First-principles data

## Li4Zn4As3P (space group P-43m, no. 215)
PBEsol results
density: 4.569 g cm⁻³
average nearest-neighbour interatomic distance: 2.501 Å
a-axis lattice constant: 5.829 Å
mean interatomic distance between phosphorus and its 8 nearest neighbouring atoms: 2.491 Å
mean interatomic distance between arsenic and its 8 nearest neighbouring atoms: 2.535 Å

## Cu3Ni (space group Pm-3m, no. 221), (111) facet, 8.2 Å slab
PBEsol results
surface formation energy: 1.80 J m-2

## VW2NbS8 (space group Pmm2, no. 25), neutral vacancy on the sulfur sublattice (v_{S}) (site 4 of 4), 24 atoms per supercell, pure elements as reference
PBE+D3(BJ) results
formation energy: 2.11 eV

## tungsten, (311) facet, 5.8 Å slab
PBE results
average nearest-neighbour interatomic distance: 2.602 Å
vertical distance between the film's topmost and bottommost nuclei: 4.885 Å
shortest interatomic contact: 2.577 Å